First-principles data

## free-standing Hf₀.₅Zr₀.₅O₂ slab (parent phase: tetragonal P42/nmc, orientation: (001), cation layers: 6), cations ordered in alternating Hf and Zr planes, 2 NH₃ added to each face of the 26 Å² surface cell, Miller indices for a 3.6 × 3.6 × 5.2 Å cell
r²SCAN on r²SCAN+rVV10 geometries results
remark: not checked against measurements; it may have no barrier to the lower form; only metastable
surface energy σ (mean of both faces, relative to the crystal and free NH3 at 0 K): 0.53 J/m^2
energy measured from the monoclinic (P21/c) bulk and a reservoir of free NH₃ at 0 K: 255.0 meV per cation
adsorption energy per NH₃ relative to the bare film (negative if favorable): -0.717 eV

## β-Ga₂O₃, In-for-Ga substitution (In(Ga)), charge 0, on the Ga site with 6 O at 1.94 to 2.07 Å, atom: O with 2 Ga at 1.82 Å and 1 In at 2.07 Å, 2.1 Å from the defect
r²SCAN results
net Bader charge on O in the ground state: -1.30 e
shift in the QTAIM atomic charge of O from its value in the defect-free crystal: 0.00 e

## reaction O2* → 2 O* on Ni-terminated δ-Ni2Si(100) (axes b < a < c)
harmonic transition-state theory on RPBE//rev-vdW-DF2 results
remark: it probably has a faster way to split
log10(k_1/s⁻¹), forward step, T = 200 °C: 12.1
log10(k_1/s⁻¹), forward step, T = 300 °C: 12.3
log10(k_1/s⁻¹), forward step, T = 400 °C: 12.4
log10 of the reverse reaction rate per site in s⁻¹ at unit coverages and 300 °C: -17.5
log10 γ at 300 °C, γ = reaction probability per gas-surface collision: 0.0

## reaction Ru(cymene)(chd)* + O* → Ru(cyclo[C(C(CH3)2)CHCHC(CH3)CHCH])(chd)* + OH* on Ru(10-11), chd: 1,3-cyclohexadiene, cymene: p-cymene
harmonic transition-state theory on RPBE//rev-vdW-DF2 results
200 °C forward rate constant per site at unit coverages, log10(k/s⁻¹): -2.9
300 °C forward rate constant per site at unit coverages, log10(k/s⁻¹): -0.2
400 °C forward rate constant per site at unit coverages, log10(k/s⁻¹): 1.7
log10 of the reverse reaction rate per site in s⁻¹ at unit coverages and 300 °C: -10.3